Calculated properties

the gas-phase reaction CH3CH2SH + Si(CH3)(OSiH3)3 → CH4 + Si(OSiH3)3(SCH2CH3) (second reactant: a molecular model of a methyl; surface modeled: a low-k organosilicate) was studied in PBE0-D3(BJ)//ωB97X-D3(BJ) (remark: not checked against measurements), where its ΔH‡(298 K) relative to separated reactants on the singlet surface equals 204.2 kJ/mol.
the homogeneous gas-phase silylation step WCl5 + SiH4 → W(SiH3)Cl4 + HCl was studied in ωB97M-V//ωB97X-D3(BJ) (remark: not checked against measurements; strong spin-orbit coupling is left out), where its ΔH‡ (298 K, doublet path, vs. separated reactants) equals 109.7 kJ/mol.